According to HSE06 hybrid DFT, Er-doped m-ZrO<sub>2</sub> (P21/c), 18.8 cat% Er, with 4.69% compensating O vacancies (fully relaxed Zr<sub>26</sub>Er<sub>6</sub>O<sub>61</sub> supercell, one special quasi-random structure) (remark: not checked against measurements) has a smallest pseudocubic lattice constant of 5.213 Å, an intermediate pseudocubic lattice parameter of 5.225 Å and a largest pseudocubic lattice parameter of 5.353 Å.
At the scalar-relativistic LDA level, a pair of neutral Cd and In atoms in vacuum (lowest state identified, spin-unrestricted SCF) (remark: unlike r2SCAN's) shows a difference between the numbers of majority- and minority-spin electrons at 0.5 Å of 3 and a difference between the numbers of majority- and minority-spin electrons at 1.5 Å of 1.